Within mBEEF, BaSrPdZn (R3m) (remark: doubtful) is found to have a mean Fermi velocity of 3.437 10⁵ m/s.
Within HSE06, CuGa3Sb2Se2 (P-4m2) (on the lattice of CuGa3As2Se2) (remark: without LO-TO splitting) is found to have a highest zone-center phonon frequency of 286 cm-1.
Cu2In (Fd-3m) was studied in SOGGA11, where its volume equals 16 Å³/atom.
Within HISS, Sr2N2Cl (C2/c) (remark: doubtful: a missing or small moment may come from starting with too little spin, or none) is found to have a calculated band gap of 0.0 eV.
Al2InGaTe2SeS (Cm) was studied in optB86b-vdW, where its mean electron effective mass equals 0.29 m_e.
TaO2 (P42/mnm) (on the lattice of VO2) was studied in r2SCAN, where its lowest optical phonon at the zone centre (negative if imaginary) equals -256.5 cm⁻¹.
Within BEEF-vdW, HgZnS2 (Cm) is found to have a hole mass (harmonic mean over directions) of 0.201 m_e.
Pd2Pt2Al (C2/m) (on the lattice of Ni2Pt2Al) was studied in r2SCAN, where its density of states within about 0.2 eV of the Fermi level equals 0.680 states/eV per atom.